At the PBE+D3 level, rhombohedral AlGaO$_{3}$ (R-3c, #167) shows a conduction-band effective mass of 0.30 m0.
According to PBE, rhombohedral CdPb$_{3}$Te$_{4}$ (R-3m, #166) (remark: doubtful: the gap is so narrow that the bands may be inverted) has a conduction-band effective mass of 0.13 m0.
According to r²SCAN+D3(BJ)-ATM, tetragonal copper(I) sulfide (-0.5% uniaxial strain parallel to [110]) has a conduction-band effective mass of 0.29 m0.
At the r²SCAN level, Ba2LaTaO6 (R-3) (remark: doubtful) shows a conduction-band effective mass of 0.84 m0.
At the TPSS level, trigonal lanthanum oxyselenide (P-3m1, #164) (+2% strain along the [0001] axis, no transverse cell relaxation) (remark: doubtful) shows a conduction-band effective mass of 0.86 m0.
At the rSCAN level, trigonal AlBaHSi (P3m1, #156) (+1% biaxial strain parallel to (0001), zero out-of-plane strain) shows a conduction-band effective mass of 0.32 m0.
According to PBE, Y3Sc2GaN6 (P3m1) has a conduction-band effective mass of 0.25 m0.
According to AM05, trigonal CsF$_{6}$RbZr (P-3m1, #164) (P-3m1 ordering, 100% unlike pairs) (remark: doubtful) has a conduction-band effective mass of 4.57 m0.
According to PBEsol, trigonal Al$_{2}$GaIn$_{3}$N$_{6}$ (P3m1, #156) (P3m1 ordering, 12% unlike pairs) has a conduction-band effective mass of 0.10 m0.
At the LDA level, Ge2N2O (Cmc21) (-3.6% biaxial strain in the (100) plane) shows a conduction-band effective mass of 0.33 m0.
According to PBE, ilmenite CdSnO3 (R-3) has a conduction-band effective mass of 0.14 m0.
According to PBE, chalcopyrite magnesium silicon nitride (-0.5% uniaxial strain parallel to [001]) has a conduction-band effective mass of 0.43 m0.
At the revPBE+D3(BJ) level, GeF2 (Pnma) shows a conduction-band effective mass of 1.03 m0.
At the LDA level, CsPb2Br5 (I4/mcm) shows a conduction-band effective mass of 0.44 m0.
According to PBE+D2, monoclinic AlIn$_{2}$N$_{4}$Sc (Cm, #8) has a conduction-band effective mass of 0.20 m0.
At the LDA level, rhombohedral I$_{6}$PbZn$_{2}$ (R3m, #160) shows a conduction-band effective mass of 0.34 m0.